calcium platinum boride (CaPt₃B) in P4mm; r2SCAN meta-GGA; shear modulus 41.2 GPa; Young's modulus 115 GPa
Re4Os5Pd in Amm2, no spin; r2SCAN meta-GGA; density 20.98 g/cm³; cohesive energy 7.54 eV/atom; states at Fermi level 0.526 per eV per atom